Computed values

r2SCAN meta-GGA run on cubic Nb6RhGa (Pm-3, No. 200) finished: R at λ = 450 nm = 64 %, R at λ = 550 nm = 65 %, R at λ = 633 nm = 68 %, R at λ = 650 nm = 69 %
r2SCAN meta-GGA run on trigonal SrCaCu2Sb2 (P-3m1, No. 164) finished: B/G = 1.44, vl = 4.39 km/s, transverse speed of sound = 2.64 km/s, vm = 2.92 km/s, Debye temperature (ΘD) = 298 K, glass limit of κ_lat = 0.63 W/m·K
r²SCAN+rVV10 run on orthorhombic La3AlSe2 (Immm, No. 71) finished: elastic stiffness C44 = 22.2 GPa, elastic stiffness C55 = 68.1 GPa, elastic stiffness C66 = 20.6 GPa
r2SCAN meta-GGA run on Sr6PdZn5 (Cmmm) finished: DOS at the Fermi level = 0.73 per eV per atom
r2SCAN meta-GGA run on orthorhombic Co5NiPt4 (Pmmm, No. 47) finished: formation energy = -0.10 eV per atom
r2SCAN meta-GGA run on Ba2LuCmO6 (Fm-3m) finished: calculated energy gap Eg in the insulating spin channel = 3.48 eV
r2SCAN meta-GGA run on trigonal YAg2ScO4 (P-3m1, No. 164) finished: shear modulus μ = 32.9 GPa, E = 90.6 GPa, Poisson ratio = 0.38, mass density = 5.67 g/cm³, bulk modulus under hydrostatic loading = 120 GPa, elastic anisotropy index Aᵁ = 6.5
r2SCAN meta-GGA run on monoclinic Cr2Sb3 (C2/m, No. 12) finished: maximum ρλ over the transport axes = 165 ×10⁻¹⁶ Ω m²